{"compound": "MgScN", "space_group": "P3m1, #156", "method": "DFT (r2SCAN)", "density [g/cm³]": 3.05, "energy above competing phases [meV/atom]": 16, "cohesive energy [eV/atom]": 4.95, "states at Fermi level [per eV per atom]": 0.14}
{"compound": "Lu2SnO4", "space_group": "P2/c, #13", "method": "r²SCAN+rVV10", "density [g/cm³]": 8.63, "energy above competing phases [meV/atom]": 102, "cohesive energy [eV/atom]": 6.56}
{"compound": "KSr2Ti2OsO9", "space_group": "P21/m, #11", "method": "r²SCAN+U", "density [g/cm³]": 5.96, "energy above competing phases [meV/atom]": 0}
{"compound": "TiBN2", "space_group": "P21, #4", "method": "DFT (r2SCAN)", "density [g/cm³]": 3.61, "energy above competing phases [meV/atom]": 73, "cohesive energy [eV/atom]": 6.70, "states at Fermi level [per eV per atom]": 0.22}